DFT results

## SnSiGe2 [Pm], -1% uniaxial strain along [010]
PBEsol+SOC results
DOS within ~0.2 eV of E_F: 0.044 states/eV per atom

## WIrO₅ [Amm2]
rMS-RPBEl results
DOS within ~0.2 eV of E_F: 0.246 states/eV per atom

## Pd₂Nb [Immm]
DFT (LDA) results
DOS within ~0.2 eV of E_F: 0.594 states/eV per atom
avg. Fermi velocity v_F: 5.733 10⁵ m/s

## WTiTa₂Si₄ [Pmm2]
optB86b-vdW results
DOS within ~0.2 eV of E_F: 0.440 states/eV per atom